Computed values

Crystal & Case & Method & Remark & Binding energy Eb of the zirconium 3d5/2 level with respect to the vacuum level of the surface without adsorbates (calibrated to one measured line) [eV] \\
\hline
(1̄11)-oriented monoclinic ZrO₂ after surface hydroxylation (4.5 × 10¹⁴ OH/cm² in bridging sites) & surface Zr atom (bonded to 6 O, and to S of the adsorbate; 1.6 Å below the adsorbate-free surface's top heavy atom) beside intact adsorbed H2S, adsorption density 0.75 nm⁻² & PBEsol ΔSCF on r²SCAN+rVV10 geometries & its lab check passed, but had no case like this; its calibration, in a metal, may not carry over; at best metastable, as a reacted form is lower; less sure for a transition metal in a compound & 185.56 \\